Computed values

Q: What does r2SCAN meta-GGA give for an O atom (bonded to 2 In and 1 Ga; 3.61 Å from the defect) at interstitial H (charge -1; as H on metal; nearest metals Zn at 1.7 Å, In at 1.8 Å, Zn at 2.9 Å, Ga at 3.2 Å and In at 3.4 Å) in amorphous InGaZnO₄ generated with a cooling rate of 270 K/ps (remark: such values missed their lab check; a learned potential made the glass; usually not the lowest form at this charge; includes a lasting rearrangement of the glass)?
A: The quadrupole coupling C_Q of ¹⁷O is 5.38 MHz and the field-gradient asymmetry η is 0.36.